Computed values

| Compound | Symmetry | System | Theory | Result |
|---|---|---|---|---|
| Mg6VZnO8 | P4/mmm | - | HSE06 | theoretical widest gap near the Fermi level 1.692 eV; theoretical gap between filled and empty levels 1.692 eV; largest spin moment on one atom 2.382 μB |
| Mg3MoN4 | C2/m | (110) surface, 11.2 Å film | HSE06 | electron affinity 2.34 eV |